CoSe (P63/mmc): calculated and measured properties

Lattice constant c
- lab: 5.28 Å (NiAs type, composition may deviate from nominal)
- calculated, DFT-PBEsol: 5.104 Å
- calculated, DFT-r2SCAN: 5.344 Å
- calculated, DFT-PBE: 5.201 Å

Formation energy
- lab: -14.6 kcal/mol, or -0.317 eV/atom (formation enthalpy, 298 K)
- calculated, SevenNet-0 (machine-learned potential): -0.157 eV/atom
- calculated, DFT-PBE: -0.102 eV/atom
- calculated, DFT (LDA): -0.252 eV/atom
- calculated, DFT-PBEsol: -0.219 eV/atom
- calculated, PET-OMat-S (machine-learned potential): -0.14 eV/atom
- calculated, SevenNet-l3i5 (machine-learned potential): -0.164 eV/atom